K3NaMoWO8 (P3m1), +1% uniaxial strain along [11-20]; DFT (r2SCAN); lowest optical phonon frequency at Γ (imaginary shown as negative) 13.05 cm^-1
cesium silver bismuth bromide (Fm$\bar{3}$m), under 2 GPa pressure; DFT (PBEsol); lowest optical phonon frequency at Γ (imaginary shown as negative) -25.62 cm^-1
Pt5Li (P4/mmm); PET-OMat-S (machine-learned potential); lowest optical phonon frequency at Γ (imaginary shown as negative) 41.47 cm^-1
Se$_{5}$S$_{3}$ (P1), under 4 GPa pressure; rVV10; lowest optical phonon frequency at Γ (imaginary shown as negative) 30.31 cm^-1
Ca$_{2}$O$_{2}$Cl$_{3}$ (C2/m), uniaxial strain ε = -3% along [100]; MACE-MPA-0 (machine-learned potential) (remark: doubtful: it relaxed to a cell whose proportions differ from the given one's by over 8%); lowest optical phonon frequency at Γ (imaginary shown as negative) 84.61 cm^-1
AlCdCuS$_{3}$ (Cm); DFT (r2SCAN); lowest optical phonon frequency at Γ (imaginary shown as negative) 59.79 cm^-1; lattice thermal conductivity at 300 K, averaged over x, y and z 5.909 W/mK; direction-averaged lattice contribution to the thermal conductivity at 300 K with every element isotopically pure 5.979 W/mK
ordered Cd$_{0.75}$Zn$_{0.25}$S (R3m); DFT (r2SCAN); lowest optical phonon frequency at Γ (imaginary shown as negative) 33.83 cm^-1; average high-frequency dielectric constant 5.510; n$_{∞}$ (orientational average) 2.347
AuBa$_{2}$As (Fm$\bar{3}$m); DFT (PBEsol); lowest optical phonon frequency at Γ (imaginary shown as negative) 55.66 cm^-1; lattice thermal conductivity at 300 K, averaged over x, y and z 0.832 W/mK; direction-averaged lattice contribution to the thermal conductivity at 300 K with every element isotopically pure 0.833 W/mK
Ga$_{4}$Si (I4/m); HISS; lowest optical phonon frequency at Γ (imaginary shown as negative) 53.89 cm^-1
ordered SrZn$_{2}$Al$_{0.5}$In$_{0.5}$Si (C2); DFT (PBEsol); lowest optical phonon frequency at Γ (imaginary shown as negative) 82.85 cm^-1
MgCa$_{2}$Se$_{3}$ (P$\bar{3}$m1); vdW-DF3-opt2; lowest optical phonon frequency at Γ (imaginary shown as negative) 91.04 cm^-1
AlIrS (Pmn2$_{1}$); DFT (r2SCAN); lowest optical phonon frequency at Γ (imaginary shown as negative) 94.94 cm^-1; lattice thermal conductivity at 300 K, averaged over x, y and z 21.06 W/mK; direction-averaged lattice contribution to the thermal conductivity at 300 K with every element isotopically pure 21.33 W/mK